crystal & symmetry & case & method & remark & surface formation energy [J m⁻²] \\
\hline
BeZn3SeTe3 & Cm & (010) surface, 6.2 Å film & vdW-DF3-opt1 & doubtful: it includes the strain energy of another functional's geometry & 0.41 \\